Computed values

HSEsol predicts that CaH2PbO2Br2(010) surface (space group Cm, monoclinic) (film thickness 7.8 Å) has an ionization potential (IP) of 6.58 eV.